Crystal	Symmetry	Case	Method	Remark	Surface formation energy [J/m^2]
(11-20)-oriented AlV surface	P-6m2	8.2 Å slab	DFT (PBE)	doubtful: it includes the strain energy of another functional's geometry	1.96
CoN	F-43m	(110) surface, 6.0 Å film	PET-OMat-S (machine-learned potential)	-	1.13
(001)-oriented ZrTiO4 surface	P2_1	10.3 Å slab	revTPSS	doubtful: it includes the strain energy of another functional's geometry	2.27
(100)-oriented GaAl4P5 surface	I-4	4.4 Å slab	DFT (PBE)	-	1.13
(11-20)-oriented 9R-ZnS surface	R3m	7.7 Å slab	Stillinger-Weber (force field)	-	1.19
(100)-oriented Sc2Ni2Sn surface	P4/mbm	7.1 Å slab	PW91	doubtful: it includes the strain energy of another functional's geometry	1.59
(110)-oriented Zr2CN surface	P4/mmm	11.5 Å slab	r2SCAN+SOC	doubtful: it includes the strain energy of another functional's geometry	1.58
(110)-oriented chalcopyrite ZnGeAs2 surface	-	10.2 Å slab	DFT (PBEsol)	-	0.72
(11-20)-oriented YTeCl surface	P6_3mc	4.2 Å slab	PET-OMat-S (machine-learned potential)	-	0.26
(11-20)-oriented CoCu surface	P-6m2	4.9 Å slab	MEAM (force field)	-	1.68
(11-20)-oriented Nb2CN surface	P3m1	6.6 Å slab	DFT (PBE)	-	1.43
(110)-oriented InN surface	F-43m	5.3 Å slab	DFT (PBE)	-	1.31